Computed values

According to HSE06, a (110) slab of Ag₂CuMg (Fm-3m) (4.4 Å thick layer) has a calculated band gap of 0.00 eV.
At the PBEsol level, As₂FeZr₆ (P-62m) shows a calculated band gap of 0.00 eV.
At the HSE06 level, a (001) slab of Cu₄Ni₅ (I4/mmm) (5.2 Å thick layer) shows a calculated band gap of 0.00 eV.
According to HSE06, Cs2InBr5 (P4/mmm) has a calculated band gap of 3.07 eV.